crystal & space group & system & theory & result \\
\hline
BaSrGa$_{6}$AlIn & No. 44 & +2% (010) biaxial strain, out-of-plane dimension fixed & r2SCAN & average nearest-neighbor distance 2.839 Å; shortest bond length from In to its first coordination sphere 2.726 Å; longest In–neighbour distance in the first coordination sphere 2.827 Å \\
Zr3TiO8 & P-43m & +2.4% biaxial strain in the (001) plane, other dimensions held & HSE06 & average nearest-neighbor distance 2.004 Å; shortest bond length from Zr to its first coordination sphere 2.091 Å; longest Zr–neighbour distance in the first coordination sphere 2.424 Å \\